Simulation summary

As6Hf4Ni3P2 (P-4m2, tetragonal) | PBE | enthalpy of formation -0.70 eV atom⁻¹
AuPdSn2 (P-3m1, trigonal), -1% uniaxial strain parallel to [0001] | PBEsol | average Poisson strain 0.372 %
BCr5Si3 (P63/mcm, hexagonal) | PBE | highest spin moment of any atom 0.750 Bohr magnetons
Cu2InO4Sc (P-3m1, trigonal), +1% uniaxial strain parallel to [1-100] | HSE06 | computed electronic band gap 1.94 eV